DFT results

a free-standing (101) film of 6 cation layers cut from tetragonal (P42/nmc) ZrO2, indexed on a 3.6 × 3.6 × 5.2 Å cell, bare, doped with 1 Ce for Zr per 45 Å² cell, dopants in the second cation layer by r2SCAN on r2SCAN+rVV10 geometries (remark: the same calculation in r2SCAN+rVV10 missed its lab check) -> segregation energy of cerium relative to the middle of the film, negative if favourable -0.038 eV per Ce